Computed values

r2SCAN meta-GGA gives a sheet of InAlSe2 a formation enthalpy of -0.68 eV per atom.
PBEsol+U predicts that the (100) face of NaLaTi2O6 (sodium lanthanum titanate) in I-42m, #121 (thickness t = 8.2 Å) has a CBM depth below vacuum of 3.42 eV.
DFT (PBEsol) predicts that SnCu3 (0001) in P63/mmc, #194 (thickness t = 8.5 Å) has a γ_surf of 1.11 J m⁻².
PET-MAD-S 1.6 (machine-learned potential) gives neutral Cu in an interstitial position (Cu_i) in In2S3 (indium sulfide) in R-3c, #167 (supercell size: 30 atoms, chemical potential limit: In-rich) a defect formation energy of 0.71 eV.